Computed values

thermal ALD of ruthenium films on the Ru(0001) substrate by sequential exposures to [Ru(acac)3] and SiH(CH3)3 (doses: 10 Pa for 2 s then 100 Pa for 10 s, with 5 s purges, acac: acetylacetonate) was studied in a mean-field microkinetic model on RPBE//rev-vdW-DF2 (worse than guessing on published processes) (remark: this model missed its lab check; the model has no sink for the precursor's carbon, so any that stays limits growth; no growth of Ru, with solid C favoured; that may be false, as this functional puts deposition too far uphill), where its net Ru GPC at 200 °C equals 0.00 atoms/nm², its net Ru GPC at 300 °C equals 0.00 atoms/nm² and its net Ru GPC at 400 °C equals 0.00 atoms/nm².